First-principles data

pristine copper (111) substrate, C atom (in C6H15InN; bonded to 2 H, N and C) of reacted (3-dimethylaminopropyl)dimethylindium (split into C6H15InN (on Cu) and CH3 (on Cu)), coverage 1.14 per nm²
functional: r²SCAN+rVV10
remark: other products may be lower
carbon–hydrogen bond length: 1.10 angstrom
carbon–nitrogen bond length: 1.49 angstrom
C-C bond distance: 1.51 angstrom
perpendicular height above the outermost heavy atom of the adsorbate-free substrate: 3.0 angstrom